We ran PBEsol on Ta(Nb) in TiNbAl2 (P4/mmm, no. 123) (1 in 8) and found that its density of states N(E) averaged over approximately EF ± 0.4 eV is 0.621 states/eV per atom.

We ran PBEsol on Nb2NiSi2 (C2/m, no. 12) and found that its density of states N(E) averaged over approximately EF ± 0.4 eV is 0.349 states/eV per atom, its polycrystalline shear modulus in the Voigt-Reuss-Hill approximation is 134.1 GPa, its aggregate Young's modulus Y (VRH) is 333.2 GPa, its isotropic Poisson ratio (VRH) is 0.242, its longitudinal wave velocity of the polycrystalline aggregate is 7.428 km/s and its polycrystalline transverse sound velocity is 4.331 km/s.